Within r²SCAN+U, CrFeNi2O5 [C2/m] is found to have a net magnetic moment of 0.00 μB/atom.

AgCuRhTiO4 [P2/m] was studied in r²SCAN+U, where its formation energy equals -1.51 eV/atom.

Ag4Se [P21/m] was studied in r²SCAN+rVV10, where its density equals 9.27 g/cm³, its energy above competing phases equals 16 meV/atom, its cohesive energy equals 3.13 eV/atom and its states at Fermi level equals 0.16 per eV per atom.

Ge4La5Y [R-3] was studied in r2SCAN (remark: the magnetic order is undecided), where its net magnetic moment equals 0.10 μB/atom.